Calculated properties

orthorhombic LuCoB4 in Pbam
functional: PBE
E_f: -0.63 eV/atom

tetragonal HfSnGe2O8 in I-4
functional: PBE
E_f: -2.02 eV/atom